Calculated properties

Crystal	System	Theory	Remark	Result
amorphous In-Ga-Zn oxide (In:Ga:Zn = 3:1:1)	O atom (bonded to 3 In and 1 Zn; 3.33 Å from the defect) at interstitial H (charge -1; as H on metal; nearest metals Zn at 1.6 Å, In at 1.9 Å, In at 3.0 Å, In at 3.4 Å and In at 3.5 Å)	LAK on r²SCAN geometries	such values missed their lab check; a learned potential made the glass; usually not the lowest form at this charge	¹⁷O quadrupole coupling C_Q (eQV_zz/h) 2.50 MHz
a-In2O3	O atom (bonded to 4 In at 2.10 to 2.31 Å) (the lower in coupling of 2 such), pristine structure from quench run 5	r2SCAN meta-GGA	such values missed their lab check; a learned potential made the glass	¹⁷O quadrupole coupling C_Q (eQV_zz/h) 2.44 MHz; ηQ 0.37
a-Ga2O3	O atom (bonded to 3 Ga; 3.70 Å from the defect) at interstitial H (charge -1; as H on metal; nearest metals Ga at 1.5 Å, Ga at 2.6 Å, Ga at 2.6 Å, Ga at 2.7 Å and Ga at 3.4 Å)	HSE06 on r²SCAN geometries	such values missed their lab check; a learned potential made the glass; usually not the lowest form at this charge	¹⁷O quadrupole coupling C_Q (eQV_zz/h) 4.68 MHz
amorphous oxide with a metal composition of In:Ga:Zn = 5:1:6	O atom (bonded to 3 In and 1 Zn at 2.03 to 2.20 Å), pristine structure from quench run 5	r2SCAN meta-GGA	such values missed their lab check; a learned potential made the glass	¹⁷O quadrupole coupling C_Q (eQV_zz/h) 1.80 MHz; ηQ 0.06
In-Zn-O in the amorphous phase (In:Zn at. ratio 2:1)	O atom (bonded to 3 In and 1 Zn at 1.87 to 2.35 Å), pristine structure from quench run 3	r2SCAN meta-GGA	such values missed their lab check; a learned potential made the glass	¹⁷O quadrupole coupling C_Q (eQV_zz/h) 1.92 MHz; ηQ 0.80
amorphous In-Zn oxide (In:Zn = 1:3)	O atom (bonded to 1 In and 3 Zn; 2.51 Å from the defect) at an O vacancy with one H 2.1 Å away (charge -1; as H on metal; the missing O was bonded to 2 In and 2 Zn; the metals nearest to the vacant site are Zn at 1.7 Å, In at 2.0 Å, Zn at 2.3 Å, In at 2.6 Å and Zn at 2.6 Å)	r2SCAN meta-GGA	such values missed their lab check; a learned potential made the glass; it may ionize in a larger cell; metals trap two of the electrons, and in HSE06 such forms are almost never as stable as charge +1; the sign means little, as η is near 1	¹⁷O quadrupole coupling C_Q (eQV_zz/h) -2.79 MHz; ηQ 0.94
In-Ga-O in the amorphous phase (In:Ga at. ratio 1:5)	O atom (bonded to 3 Ga; 2.89 Å from the defect) at an O vacancy (charge 0; the missing O was bonded to 1 In and 2 Ga; nearest metals Ga at 1.4 Å, In at 2.0 Å, Ga at 2.7 Å, Ga at 2.9 Å and Ga at 3.3 Å)	HSE06 on r²SCAN geometries	such values missed their lab check; a learned potential made the glass	¹⁷O quadrupole coupling C_Q (eQV_zz/h) 5.71 MHz
Ga-Zn-O in the amorphous phase (Ga:Zn at. ratio 2:1)	O atom (bonded to 3 Ga; 3.24 Å from the defect) at an O vacancy (charge +2; the missing O was bonded to 2 Ga and 1 Zn; nearest metals Zn at 1.9 Å, Ga at 2.5 Å, Ga at 2.8 Å, Ga at 2.8 Å and Ga at 3.2 Å)	r2SCAN meta-GGA	such values missed their lab check; a learned potential made the glass	¹⁷O quadrupole coupling C_Q (eQV_zz/h) 5.22 MHz; ηQ 0.45